Calculated properties

Task: estimate the rev-vdW-DF2 result for SiH₂Cl₂ over Pt(111) partly covered by a (2×2) O adlayer of one-quarter monolayer in fcc threefold hollows (non-dissociative adsorption, θ = 0.94 nm⁻²) (remark: at best metastable, as a reacted form is lower in r2SCAN+rVV10).
Answer: closest bonding distance of adsorbate H to surface Pt 1.83 Å